First-principles data

1. brucite H2MgO2 [P-3m1, No. 164], two-dimensional crystal, 5 layers: PET-MAD-S 1.6+D3(BJ) (machine-learned potential) energy of cleavage 0.63 J/m2
2. NbSSe [P6_3mc, No. 186], two-dimensional crystal, 1 layer: rev-vdW-DF2 energy of cleavage 0.46 J/m2
3. 2H-S2Sn, two-dimensional crystal, 4 layers: PBE+D3(BJ) energy of cleavage 0.33 J/m2
4. Bi2SeTe2 [R-3m, No. 166], two-dimensional crystal, 1 layer: DFT (LDA) energy of cleavage 0.28 J/m2
5. InTe [R3m, No. 160], two-dimensional crystal, 2 layers: r2SCAN+D3(BJ) (remark: doubtful: it includes the strain energy of another functional's geometry) energy of cleavage 0.22 J/m2
6. NiSe [P4/nmm], sheet, 1 layer: PBE+D3(BJ) (remark: doubtful) energy of cleavage 0.79 J/m2
7. SeTeZr [P3m1, No. 156], two-dimensional crystal, 3 layers: r2SCAN+D3(BJ) energy of cleavage 0.37 J/m2
8. BP [P6_3/mmc, No. 194], two-dimensional crystal, 1 layer: DFT (LDA) energy of cleavage 0.18 J/m2
9. AlCl3 [C2/m], sheet, 1 layer: PET-OMAD-S+D3(BJ) (machine-learned potential) energy of cleavage 0.25 J/m2
10. HfS2Se2Sn [C2/m, No. 12], two-dimensional crystal, 2 layers: PBE+D3(BJ) energy of cleavage 0.37 J/m2
11. S2SeTeZr2 [Pm, No. 6], two-dimensional crystal, 3 layers: PBE+D3(BJ) energy of cleavage 0.45 J/m2
12. GePTe2Ti [R3m, No. 160], two-dimensional crystal, 2 layers: r2SCAN+D3(BJ)-ATM energy of cleavage 0.35 J/m2